HISS+SOC predicts that InAsF₆(112̄0) surface (space group R3̄, rhombohedral) (d_slab = 15.2 Å) has an IP of 8.49 eV. r²SCAN predicts that a (100) slab of barium magnesium sulfide (BaMgS₂) (space group Pnma, orthorhombic) (d_slab = 14.3 Å) has an IP of 5.11 eV. GGA-PBEsol gives neutral S on the W site (SW) (6-fold site) in a sheet of WSTe (36-atom simulation cell) an IP of 4.74 eV. r²SCAN predicts that the (100) surface of Mg2CdSe2Te (space group Cmc21) (6.5 Å film) has an IP of 6.03 eV. GGA-PBEsol predicts that MgSbSe₂I(010) surface (space group C2/m, monoclinic) (d_slab = 8.1 Å) has an IP of 5.66 eV. WC predicts that a (11-20) film of rubidium magnesium chromium bromide (RbMgCrBr₆) (thickness ~10 Å, I replacing the outermost Br atoms) has an IP of 5.92 eV. r²SCAN gives the (001) surface of MgB2C2 (space group Pnnm) (8.3 Å film) an IP of 5.23 eV. r²SCAN gives the (010) surface of AgHg2InS4 (space group Cm) (10.3 Å film) an IP of 5.84 eV. HSE12s gives a (010) slab of scandium telluride (Sc₂Te₃) (space group P2₁/m, monoclinic) (d_slab = 4.1 Å) an IP of 6.13 eV. HSE predicts that a neutral vacant Se site (VSe) (next to 3 Ga) in a sheet of ordered In₀.₂₅Ga₀.₇₅Se₀.₇₅S₀.₂₅ (48-atom simulation cell) (remark: doubtful) has an IP of 5.92 eV. HSE predicts that ordered Mg₀.₄Cd₀.₄Zn₀.₂S(010) surface (space group Cm, monoclinic) (d_slab = 4.0 Å) has an IP of 6.98 eV. GGA-PBEsol gives the (110) surface of K2SnBr4 (space group C2/m) (8.1 Å film) an IP of 5.83 eV. vdW-DF3-opt1 gives HfGeO₄(101) surface (space group I4₁/a, tetragonal) (d_slab = 13.2 Å) an IP of 6.37 eV. r²SCAN predicts that ordered Cd₀.₂Hg₀.₈S₀.₂Te₀.₈(010) surface (space group Imm2, orthorhombic) (d_slab = 11.3 Å) has an IP of 5.12 eV. WC gives a (110) slab of indium titanium oxide (In₂Ti₂O₇) (space group C2/m, monoclinic) (d_slab = 15.6 Å) an IP of 6.95 eV. GGA-PBEsol predicts that ordered ZnSe₀.₅Te₀.₅(010) surface (space group Cm, monoclinic) (d_slab = 6.2 Å) has an IP of 5.42 eV. GGA-PBEsol gives a (010) slab of cadmium zinc selenide (Cd₂ZnSe₃) (space group Imm2, orthorhombic) (d_slab = 18.9 Å) an IP of 5.59 eV. HSE predicts that the (100) surface of Ba2YO3F (space group P4/nmm) (6.5 Å film) has an IP of 4.36 eV. MS0 gives a (110) film of barium gold antimonide (Ba₂AuSb) (≈12-Å-thick layer with the outermost Sb substituted by Bi, indices in the ordered crystal's lattice basis) an IP of 2.96 eV. HSE predicts that PtSiS(100) surface (space group Pca2₁, orthorhombic) (d_slab = 11.5 Å) has an IP of 5.38 eV. HISS predicts that a sheet of Bi2STeI2 (remark: doubtful) has an IP of 6.89 eV. mTASK predicts that the (100) surface of MgCd2S2Se (space group Imm2) (6.2 Å film) has an IP of 6.07 eV. GGA-PBEsol gives a sheet of ordered In₀.₇₅Ga₀.₂₅Se (remark: doubtful) an IP of 6.02 eV. EV93 gives a (101) slab of gold gallium selenide (AuGaSe₂) (space group P4₂/m, tetragonal) (d_slab = 13.2 Å) an IP of 5.59 eV.